{"compound": "monoclinic LiO6RbV2", "space_group": "No. 15", "method": "r2SCAN", "electron effective mass m* [m_0]": 4.30}
{"compound": "tetragonal Br2CuO2Sr2", "space_group": "No. 139", "method": "r²SCAN+rVV10", "electron effective mass m* [m_0]": 1.10}
{"compound": "CsVF6", "space_group": "R-3m", "method": "r2SCAN", "electron effective mass m* [m_0]": 22.00}
{"compound": "rhombohedral HgNiO2", "space_group": "No. 166", "method": "r²SCAN+U", "electron effective mass m* [m_0]": 0.54}
{"compound": "Li2FeV(P2O7)2", "space_group": "P1", "method": "r²SCAN+U", "electron effective mass m* [m_0]": 48.00}
{"compound": "monoclinic Cl4O3U2", "space_group": "No. 12", "method": "r²SCAN+rVV10", "electron effective mass m* [m_0]": 7.70}
{"compound": "monoclinic HK3O11S3", "space_group": "No. 14", "method": "r2SCAN", "electron effective mass m* [m_0]": 0.62}
{"compound": "monoclinic Ba2Rb3S6U", "space_group": "No. 12", "method": "r²SCAN+rVV10", "electron effective mass m* [m_0]": 6.10}
{"compound": "rhombohedral K2MnO12U3", "space_group": "No. 166", "method": "r²SCAN+U", "electron effective mass m* [m_0]": 5.90}
{"compound": "monoclinic CuHO5STl", "space_group": "No. 11", "method": "r²SCAN+rVV10", "electron effective mass m* [m_0]": 34.00}
{"compound": "orthorhombic KLuS3Zn", "space_group": "No. 63", "method": "r2SCAN", "electron effective mass m* [m_0]": 0.61}
{"compound": "trigonal Br6MnZr", "space_group": "No. 163", "method": "r²SCAN+U+rVV10", "electron effective mass m* [m_0]": 4.60}
{"compound": "monoclinic Cl5INa6", "space_group": "No. 12", "method": "r²SCAN+rVV10", "electron effective mass m* [m_0]": 0.39}
{"compound": "CsKFe2I8", "space_group": "C2/m", "method": "r²SCAN+U+rVV10", "electron effective mass m* [m_0]": 3.70}
{"compound": "monoclinic LiNbO3", "space_group": "No. 12", "method": "r2SCAN", "electron effective mass m* [m_0]": 4.50}
{"compound": "monoclinic Cr3O8", "space_group": "No. 12", "method": "r²SCAN+U+rVV10", "electron effective mass m* [m_0]": 6.30}